Calculated properties

r2SCAN+rVV10 gives La6Ti3O2 (space group I4/mmm) an atomic volume of 26.0 Å³ per atom.

PBEsol predicts that RbAcSe2 (space group P63/mmc) has a formation energy from the elements of -1.77 eV per atom.

PET-OMat-S (machine-learned potential) gives CdZn4Se3Te2 (space group Imm2) a formation energy from the elements of -0.58 eV per atom.

r2SCAN gives GaAlPN (space group P-4m2) (remark: without LO-TO splitting) a highest-frequency Γ mode without LO–TO splitting of 611 1/cm.

PBEsol predicts that SrBeAsH (space group P3m1) has an effective mass of electrons of 0.70 m_0.

rVV10 gives ZrTeHCl (space group R3m) a formation energy from the elements of -1.14 eV per atom.

MACE-MPA-0 (machine-learned potential) predicts that NbMoAl6 (space group P4/mmm) has a formation energy from the elements of -0.38 eV per atom.

PET-MAD-S 1.6 (machine-learned potential) gives Cs2MgPbCl6 (space group Fm-3m) a Voigt–Reuss–Hill shear modulus of 14.69 GPa, a Young's modulus (Voigt–Reuss–Hill average) of 37.81 GPa, an elastic stiffness constant C11 of 58.49 GPa, an elastic stiffness constant C12 of 15.21 GPa, an elastic stiffness constant C44 of 11.28 GPa and a polycrystalline Poisson's ratio ν (Hill average) of 0.287.